## Fe6PdNi5 in Cmmm, neutral Fe vacancy (next to 4 Fe, 6 Ni and 2 Pd), 36-atom simulation cell
DFT (r2SCAN) results
average DOS within approximately ±0.4 eV of the Fermi level: 0.623 states/eV per atom
DOS spin polarization near EF: -57.01 %
largest local magnetic moment (spin contribution): 3.145 μB

## HfMo3Se2Te6 in P3m1
hybrid DFT (HSE06) results
average DOS within approximately ±0.4 eV of the Fermi level: 0.145 states/eV per atom

## Co6AgCu7 in Amm2
BEEF-vdW results
average DOS within approximately ±0.4 eV of the Fermi level: 0.788 states/eV per atom
DOS spin polarization near EF: -58.43 %
largest local magnetic moment (spin contribution): 1.618 μB

## LiSr3Ru2O9 in P-3, neutral H interstitial defect, 45-atom simulation cell
DFT (PBEsol) results
average DOS within approximately ±0.4 eV of the Fermi level: 0.545 states/eV per atom

## Zr4NiSi4 in C2/m
OFR2 results
remark: doubtful: the average over energy may be far from the value at the Fermi level itself, and can even change the other way
average DOS within approximately ±0.4 eV of the Fermi level: 0.472 states/eV per atom

## ordered CuGa0.5Al1.5 in P-4m2, neutral Al vacancy (site 3 of 3), 48-atom simulation cell
optB88-vdW results
average DOS within approximately ±0.4 eV of the Fermi level: 0.339 states/eV per atom

## Mo5CuAl2 in P-4m2, neutral antisite Cu on the Al sublattice, 32-atom simulation cell
DFT (r2SCAN) results
average DOS within approximately ±0.4 eV of the Fermi level: 0.602 states/eV per atom

## La2Rh3Zn in R-3m, neutral antisite Zn on the Rh sublattice, 24-atom simulation cell
DFT (PBEsol) results
average DOS within approximately ±0.4 eV of the Fermi level: 0.485 states/eV per atom

## AuCu5Ga2 in I4/mmm
r2SCAN+SOC results
average DOS within approximately ±0.4 eV of the Fermi level: 0.282 states/eV per atom

## NbPd9Ag2 in P4/mmm, neutral antisite Ag on the Pd sublattice (site 2 of 4), 24-atom simulation cell
HISS results
average DOS within approximately ±0.4 eV of the Fermi level: 0.381 states/eV per atom

## In6AsSb5 in P4mm
hybrid DFT (HSE06) results
remark: doubtful
average DOS within approximately ±0.4 eV of the Fermi level: 0.240 states/eV per atom

## Mg12RhIn3 in P4/mmm, substitutional Al impurity at the In site (site 2 of 2), 16.7% Al substitution
hybrid DFT (HSE06) results
average DOS within approximately ±0.4 eV of the Fermi level: 0.378 states/eV per atom